Calculated properties

triclinic Mg$_4$InV$_3$P$_{16}$O$_{48}$ (P$\bar{1}$) by r2SCAN+U => B$_0$ 64 GPa
monoclinic Ni$_{26}$IrPt$_4$AuGe$_{30}$BAs(0 1 1) (Pm), slab: large by DFT (r2SCAN) => *H$_2$O adsorption energy ΔE from r2SCAN -0.40 eV, *NH$_3$ adsorption energy ΔE from r2SCAN -1.18 eV, r2SCAN adsorption energy difference (H$_2$O minus NH$_3$) 0.78 eV
Cu6Ga6Te5Se7 (P1) by r2SCAN+rVV10 => average volume per atom 24 Å³ per atom
α-SrTa$_2$O$_6$, ion: Cu, by: interstitial, directions: 1 by HSE06 (on a learned potential's structures, which DFT didn't relax again where its forces were small, with any size correction from that potential's own relaxations, and in HSE06's lattice) => E$_m$ (Cu_i, lowest-barrier path, HSE06) 0.73 eV
tetragonal HfTi$_4$N$_4$ (I4/m) by DFT (r2SCAN) => B$_0$ 246 GPa
trigonal HfTa$_2$C$_2$ (P$\bar{3}$m1) by DFT (r2SCAN) => calculated E$_g$ 0.0 eV
orthorhombic Y$_2$AlN(0 0 1) (Cmcm) by DFT (r2SCAN) => surface energy γ 1.1 J/m²
Ni8Si16H (Imm2), no spin by DFT (r2SCAN) => calculated density 4.78 g/cm3, density of states at the Fermi level 0.283 per eV per atom
rhombohedral BaSrTe$_2$(10$\bar{1}$4) (R$\bar{3}$m) by band alignment in G0W0 (on r2SCAN's bands) => G₀W₀ ionisation potential (IP) 5.65 eV, G0W0 electron affinity of the most stable surface 2.56 eV
rhombohedral CuGeAsSe (R3m) by DFT (r2SCAN) => ΔE$_f$ -0.2 eV atom⁻¹
trigonal CaSb$_2$Br$_2$ (P$\bar{3}$m1) by vdW-DF3-opt2 => calculated minimum direct band gap 1.47 eV
LuO (Fm-3m) by DFT (r2SCAN) => ΔE$_f$ -2.8 eV atom⁻¹